DFT results

Crystal	Symmetry	Theory	Density of states N(E) averaged over approximately E_F ± 0.4 eV [states/eV per atom]	Spin polarization ratio near the Fermi energy [%]	Maximum local spin moment [Bohr magnetons]
Cu5CaO6	P3m1, No. 156	GGA-PBE	0.947	-27.80	0.498